DFT results

trigonal K2AlF6 in P-3m1, no. 164 by r²SCAN+D3(BJ)-ATM (remark: doubtful: a missing or small moment may come from starting with too little spin, or none) => N(E) within ~0.2 eV of EF 1.415 states/eV per atom
tetragonal Sr2Ca2SbBiO(100) surface in I4mm, no. 107, 7.1 Å thick film by SevenNet-l3i5+D3(BJ) (machine-learned potential) => γ_surf 0.89 J/m²